Crystal; Case; Theory; Remark; Mo 3d5/2 core-electron binding energy (CEBE) from E_F on a scale anchored to one measured line [eV]; E_B(Mo 3d5/2) − E_B(substrate Mo 3d5/2) [eV]
bare Mo(110); "surface Mo atom (bonded to 10 Mo, and to Cl of the adsorbate; level with the adsorbate-free surface's top heavy atom; one of 6 alike) beside the adsorbed product of the step MoOCl4 → MoOCl3* + Cl*, coverage 0.89 per nm²"; RPBE ΔSCF on r2SCAN+rVV10 geometries; "its lab check passed, but had no case like this; the product may have lower forms"; 227.73; -0.16